First-principles data

4H-silicon carbide, phosphorus–vacancy defect pair (P(Si)–V(C)), hk pair with h on the Si sublattice and k on the C sublattice, net magnetic moment 1 μB when the charge is 0 and 0 μB when it is -1 by r²SCAN (remark: this method missed its lab check) => transition level above valence band (0/-1) 2.02 eV, transition level below conduction band (0/-1) 0.59 eV
monoclinic zirconia (P2_1/c), nitrogen–niobium defect pair (N(O)–Nb(Zr)), charge +1, spin 1/2, on the O site with 3 Zr at a mean 2.09 Å, about C1 symmetry, nucleus: O with 3 Zr at 2.06 to 2.15 Å, 2.82 Å from the atom with the most spin by HSE06 (remark: this charge is never the stable one) => net p spin on the atom (in its PAW sphere) 0.018 electrons